First-principles data

rhombohedral Co3MoSi4 (R3), ε_biax = +3% in the (10-10) plane / r2SCAN (remark: doubtful) / energy difference ΔE with respect to the unstrained lattice: 22.88 meV/atom
hexagonal Li3N (P6/mmm), ε_biax = +2% in the (0001) plane / r²SCAN+D4 / energy difference ΔE with respect to the unstrained lattice: 4.245 meV/atom / mean in-plane stress σ_∥ (positive = tensile): 2.995 GPa
tetragonal AuBa2CoN (P4/mmm), ε_biax = -1% in the (001) plane / PET-OMat-S (machine-learned potential) / energy difference ΔE with respect to the unstrained lattice: 1.977 meV/atom / mean in-plane stress σ_∥ (positive = tensile): -1.325 GPa
SiTeZr, 2D sheet, uniaxial strain ε_xx = +3%, x ∥ shortest lattice vector / CHGNet 0.3.0 (machine-learned potential) / energy difference ΔE with respect to the unstrained lattice: 7.643 meV/atom / in-plane uniaxial stress (+ tensile, − compressive): 3.311 N/m
orthorhombic Cd6MgS6Se2Zn (Fmm2), +3.6% (010) biaxial strain, out-of-plane dimension fixed / r2SCAN (remark: doubtful) / energy difference ΔE with respect to the unstrained lattice: 24.22 meV/atom
Ba2BiBr (R-3m), -2% biaxial strain in the (0001) plane / PET-OMat-S (machine-learned potential) / energy difference ΔE with respect to the unstrained lattice: 4.541 meV/atom / mean in-plane stress σ_∥ (positive = tensile): -0.808 GPa
trigonal Ga3Ge2O14Sr3Ta (P321), ε_biax = +1% in the (0001) plane / MACE-MPA-0 (machine-learned potential) / energy difference ΔE with respect to the unstrained lattice: 1.222 meV/atom / mean in-plane stress σ_∥ (positive = tensile): 1.367 GPa
tetragonal ClPrS (P4/nmm), [110]–[001] shear strain: +2.4% / r2SCAN (remark: doubtful) / energy difference ΔE with respect to the unstrained lattice: 1.278 meV/atom
rhombohedral Cd3Hg2SSe4 (R3m), uniaxial strain ∥ [0001]: +2% / PBEsol / energy difference ΔE with respect to the unstrained lattice: 1.951 meV/atom / tension-positive uniaxial stress: 1.195 GPa
trigonal In3Pd2 (P-3m1), ε_biax = +2.4% in the (0001) plane / CHGNet 0.3.0 (machine-learned potential) / energy difference ΔE with respect to the unstrained lattice: 4.419 meV/atom / mean in-plane stress σ_∥ (positive = tensile): 1.483 GPa
tetragonal AlGe2Ni7 (I4/mmm), ε_biax = +1.5% in the (001) plane / MACE-MPA-0 (machine-learned potential) / energy difference ΔE with respect to the unstrained lattice: 1.677 meV/atom / mean in-plane stress σ_∥ (positive = tensile): 1.365 GPa
trigonal AlGaPSb (P3m1), [0001]–[11-20] shear strain: +1.12% / PET-MAD-S 1.6 (machine-learned potential) / energy difference ΔE with respect to the unstrained lattice: 0.229 meV/atom / σ_shear: 0.296 GPa